PET-OMat-S (machine-learned potential) predicts that K2Ca2IBr5 [P1] has an isotropic shear modulus μ (Hill approximation) of 4.71 GPa, a polycrystalline Young's modulus (Hill) of 12.76 GPa, a maximum phonon frequency at Γ (simulation cell) of 201.9 cm⁻¹, a mixing enthalpy with respect to R-3 KCaBr3 and R-3 KCaI3 of 3.074 meV/atom, a ν_VRH of 0.354 and a polycrystalline P-wave velocity of 2.677 km s⁻¹.